r²SCAN predicts that Sc2NbAlB8 [P6/mmm] has a C11 of 592 GPa, a C12 of 50.3 GPa, a C13 of 66.3 GPa, a C33 of 436 GPa and a C44 of 83.7 GPa.

r²SCAN gives La2ZnGa7 [P-4m2] a per-atom electron population of the occupied La(5d) states of 2.1, a barycentre of the filled part of the La 5d band referenced to the Fermi energy of -2.92 eV, a per-atom electron population of the occupied La(4f) states of 0.2, a barycentre of the filled part of the La 4f band referenced to the Fermi energy of -1.53 eV, a per-atom electron population of the occupied Zn(3d) states of 9.9 and a barycentre of the filled part of the Zn 3d band referenced to the Fermi energy of -7.88 eV.